First-principles data

Ba3Al12Se20 (Pmn2_1), (010) face / r2SCAN / ΔE_ads(NH3) at the r²SCAN level: -1.48 eV
Ni3Sb (Cmcm), (010) face, slab: large / r2SCAN / ΔE_ads(NH3) at the r²SCAN level: -0.69 eV
rutile (titanium dioxide), (100) face / r2SCAN / ΔE_ads(NH3) at the r²SCAN level: -1.19 eV
AcRh2Sn (Cmcm), slab: large / r2SCAN (remark: −0.92 eV on another face) / ΔE_ads(NH3) at the r²SCAN level: -0.61 eV
Mg5InBi4 (P-3m1), (0001) face, slab: large / r2SCAN / ΔE_ads(NH3) at the r²SCAN level: -0.79 eV
Sc5Ir2O12 (C2/m), (11-2) face / r2SCAN / ΔE_ads(NH3) at the r²SCAN level: -1.87 eV
Ru3IrB4 (P-6m2), slab: large / r2SCAN / ΔE_ads(NH3) at the r²SCAN level: -1.34 eV / adsorption energy of H2O relative to that of NH3 at the r²SCAN level: 0.54 eV
NiCo3Sn6Te6 (R-3), (10-11) face, slab: large / r2SCAN / ΔE_ads(NH3) at the r²SCAN level: -0.84 eV
CoNiSn3 (Pnma), (100) face / r2SCAN / ΔE_ads(NH3) at the r²SCAN level: -0.37 eV
BaZnO2 (barium zincate) (P3_121), (01-12) face / r2SCAN / ΔE_ads(NH3) at the r²SCAN level: -0.74 eV
Na2ZnSiO4 (sodium zinc orthosilicate) (Pc), (010) face / r2SCAN / ΔE_ads(NH3) at the r²SCAN level: -0.85 eV